First-principles data

Within HSE06, orthorhombic VSe in Pnma, no. 62 is found to have a computed Eg of 0.00 eV.